Simulation summary

r2SCAN run on cubic Ag (space group Fm-3m), under (111)[1-10] shear, all other stress components relaxed finished: strain normal to the plane (at 17.5% shear strain) = 0.9 %
PBEsol on HSE06 geometries run on monoclinic HfO2 (space group P21/c), Sc on Hf's site next to interstitial H, charge +1, spin 1/2, about C1 symmetry, nucleus: O with 1 H at 1.84 Å, 2 Hf at 2.05 to 2.18 Å and 1 Sc at 2.11 Å, 2.69 Å from the atom with the most spin finished: isotropic ¹⁷O hyperfine coupling a = -10.0 MHz, axial ¹⁷O hyperfine coupling b (A∥ = a + 2b) = -15.8 MHz, quadrupole coupling eQVzz/h of ¹⁷O = -1.31 MHz, net spin on the atom (in its Voronoi cell) = 0.103 electrons
PBEsol on HSE06 geometries run on monoclinic ZrO2, Ti–O defect pair (Ti_Zr–O_i), charge -1, spin 1/2, about C1 symmetry, nucleus: Zr with 8 O at 2.07 to 2.36 Å, 2.2 Å from the atom with the most spin (remark: this charge is never the stable one) finished: quadrupole coupling eQVzz/h of ⁹¹Zr = 17.9 MHz, net spin on the atom (in its Voronoi cell) = -0.010 electrons
DD-PBE0 run on interstitial O in amorphous In-Ga oxide (In:Ga = 1:2), at a site where it rests at charge 0 as a peroxide ion, with O bonded to Ga at 1.91 Å, Ga at 1.94 Å, and O bonded to Ga at 1.99 Å, Ga at 2.03 Å (remark: a learned potential made the glass; not checked against measurements, and a related check on crystals missed; a single hole may be bound too weakly; one site in one model; includes a lasting rearrangement of the glass) finished: transition level below conduction band (0/-1) = 1.11 eV
DD-r²SCAN + one-dimensional multiphonon theory with HSE06 coupling run on bixbyite In2O3, interstitial F atom, spin-polarized, total moment 2 μB at charge state +1 and 1 μB at charge state 0 (remark: the same atoms are lower as another defect; the host also self-traps holes; from an extrapolated curve; near or past the s-wave limit, so it only shows fast capture; such values missed their lab check badly, and real capture can be far faster) finished: direct multiphonon capture cross-section at 300 K (hole capture at charge 0) = 8.6e-15 cm²
HSE06-D3(BJ)//r²SCAN+rVV10 with a ωB97M-V cluster correction run on low-cristobalite SiO2(101) carrying 4.9 single (Q³) SiOH groups per 100 Å², reaction O-Al(NMe2)2* + NH3 → O-Al(NH2)(NMe2)* + HNMe2 (co-reactant's ligand exchange; following O-H* + Al(NMe2)3 → O-Al(NMe2)2* + HNMe2; the grafted Al is bonded to one O and one OH of the surface), calculated in a cell of 1.63 square nanometers (remark: r2SCAN+rVV10 missed its lab check on barriers; a higher saddle may lie on the way; the saddle covers only a later part of the step; the saddle covers only part of the step) finished: reverse barrier (from the adsorbed products) = 0.29 eV
HSE06 run on Ge, Sn–H defect pair (Sn_Ge–H_i), at the measured lattice, charge 0, spin 1/2, about C3v symmetry, nucleus: Ge with 3 Ge at 2.43 to 2.45 Å and 1 Sn at 2.60 Å, 2.6 Å from the atom with the most spin, mean of 3 alike (remark: this charge is never the stable one; sensitive to the k-mesh; rough, as it's sensitive to the k-mesh; the isotropic part lacks core polarization) finished: isotropic ⁷³Ge hyperfine coupling a = -5.26 MHz, axial ⁷³Ge hyperfine coupling b (A∥ = a + 2b) = -1.49 MHz
r2SCAN run on Mn in place of Ti at the coincidence-lattice heterointerface of C54 TiSi2(001) and Si-terminated 3C-SiC(111), Ti-site substitutional, d = 3.4 Å from the interface plane, solute density 1 per 0.59 nm², commensurate at 3:7 surface cells, rotated through 10.7°, SiC lattice strained by 1.6% and 1%, axes labelled so a < b < c (remark: not checked against measurements; an idealized interface, with no sites tried inside the SiC) finished: segregation energy from a substitutional site in bulk TiSi2 (negative if bound) = -0.52 eV
HSE06 run on HfZrO4 (space group Pc), Rh at the Hf position, polar orthorhombic phase, Hf and Zr in alternate (001) planes, charge 0, spin 1/2, about C1 symmetry, nucleus: Zr with 7 O at 2.08 to 2.30 Å, 3.65 Å from the atom with the most spin (remark: not checked against measurements) finished: quadrupole coupling eQVzz/h of ⁹¹Zr = 26.4 MHz, field-gradient asymmetry η = 0.30
r2SCAN run on amorphous GaZnO_x (Ga/Zn = 5/1), Ga atom (bonded to 4 O; to 5 O without the defect; 3.77 Å from the defect) at an O vacancy (charge 0; the missing O was bonded to 3 Ga; nearest metals Ga at 1.5 Å, Ga at 1.8 Å, Ga at 2.4 Å, Zn at 3.2 Å and Ga at 3.5 Å) (remark: not checked against measurements; a learned potential made the glass; with the core hole its sign may differ) finished: initial-state Ga 1s binding-energy shift (relative to its element's mean in the defect-free film) = 0.18 eV, initial-state Ga 1s binding-energy shift (relative to the same atom without the defect) = 0.24 eV
ωB97M-V/SMD//B3LYP-D4 run on the aqueous cleavage of the B-O bond of B(OH)2-OSi(OH)3 (a cluster model of borosilicate glass) by H3PO4, 4 further explicit waters, etchant at 1 mol/L, associative path (remark: this method missed its lab check) finished: electronic energy of the reactant complex relative to the separated reactants = -53.2 kJ/mol, electronic energy of the first transition state relative to the separated reactants (B-O forms) = -38.2 kJ/mol, electronic energy of the first intermediate relative to the separated reactants (adduct) = -46.4 kJ/mol, electronic energy of the second transition state relative to the separated reactants (H transfer) = -19.5 kJ/mol, electronic energy of the second intermediate relative to the separated reactants (adduct) = -27.3 kJ/mol, electronic energy of the third transition state relative to the separated reactants (B-O breaks) = -19.5 kJ/mol
PBEsol at r²SCAN's lattice run on 4H-SiC (space group P63mc), Cl–O defect pair (Cl_C–O_i), 4H polytype, charge state 0, point group Cs finished: mean distance from O to 2 Si neighbours (for the defect's O) = 1.705 Å
r2SCAN run on cubic Nb3Al (space group Pm-3n), freestanding 0.86-nm-diameter nanowire oriented along the [110] direction, 24 atoms per unit cell, composition Al6Nb18 (remark: not checked against measurements; magnetic here, unlike the bulk, perhaps spuriously) finished: excess energy over the bulk crystal (0 K) = 1.196 eV/atom, excess energy per nominal surface area (0 K) = 2.32 J/m²
ωB97M-V/SMD//B3LYP-D4 run on wet-etch hydrolysis of the Si-N bond in the nitride cluster model Si(OH)3-N(SiH3)2 of silicon nitride by water with acetic acid help, 3 additional explicit water molecules, 1 M etchant, associative mechanism (remark: this method missed its lab check) finished: electronic energy of the reactant complex relative to the separated reactants = -53.3 kJ/mol, electronic energy of the first transition state relative to the separated reactants (Si-O forms) = 4.8 kJ/mol, electronic energy of the intermediate relative to the separated reactants (adduct) = -17.7 kJ/mol, electronic energy of the second transition state relative to the separated reactants (Si-N breaks and H transfer) = -17.5 kJ/mol, electronic energy of the product complex relative to the separated reactants = -69.3 kJ/mol
r²SCAN+rVV10 on rescaled r²SCAN geometries run on hexagonal V2AlC (space group P63/mmc), O interstitial migration (remark: not checked against measurements) finished: migration barrier for diffusion in three dimensions (without zero-point energy) = 5.66 eV, migration barrier for diffusion in three dimensions (with zero-point energy from r2SCAN) = 5.65 eV
r²SCAN+rVV10//rev-vdW-DF2 run on CH2C(O)CHC(CH)O on Rh(100) (remark: the same calculation in rev-vdW-DF2 missed its lab check) finished: formation energy (against CH4(g), H2O(g) and H2(g)) = 5.00 eV